An O atom (neighbours In at 2.00 Å (which has 4 O), In at 2.13 Å (6 O), In at 2.14 Å (6 O); 2.74 Å from the defect) at an O vacancy (charge +2; the missing O was bonded to 4 In; nearest metals In at 2.3 Å, In at 2.5 Å, In at 2.5 Å, In at 2.7 Å and In at 3.7 Å) in glassy In₂O₃ (broadening of 1 eV, energy axis shifted so the ZnO peak matches experiment) was studied in r²SCAN with half a core hole (remark: such values missed their lab check; a learned potential made the glass), where its oxygen K-edge absorption peak energy (5th of 6 peaks) equals 544.2 eV and its oxygen K-edge absorption peak energy (6th of 6 peaks) equals 546.3 eV.
An O atom (neighbours Ga at 1.82 Å (which has 4 O), In at 2.12 Å (6 O), In at 2.15 Å (6 O)) in amorphous In-Ga mixed oxide with a molar In-to-Ga ratio of 1:2 (no defects, quench #6, broadening = 1 eV, energy calibrated to expt. ZnO peak) was studied in r²SCAN with half a core hole (remark: such values missed their lab check; a learned potential made the glass), where its oxygen K-edge absorption peak energy (5th of 5 peaks) equals 547.0 eV.
Within r²SCAN with half a core hole, an O atom (neighbours In at 2.05 Å (which has 5 O), In at 2.06 Å (5 O), In at 2.16 Å (6 O); 2.6 Å from the defect) at an O vacancy (charge +2; the missing O was bonded to 4 In; nearest metals In at 2.3 Å, In at 2.4 Å, In at 2.5 Å, In at 2.8 Å and In at 3.0 Å) in amorphous In-Ga mixed oxide with a molar In-to-Ga ratio of 2:1 (broadening of 1 eV, energy axis shifted so the ZnO peak matches experiment) (remark: such values missed their lab check; a learned potential made the glass) is found to have an oxygen K-edge absorption peak energy (5th of 5 peaks) of 544.9 eV.